{"formula": "NbHfSrBaO6", "sg": "F-43m, #216", "xc": "MACE-MPA-0 (machine-learned potential)", "volume per atom [Å³ per atom]": 14.3}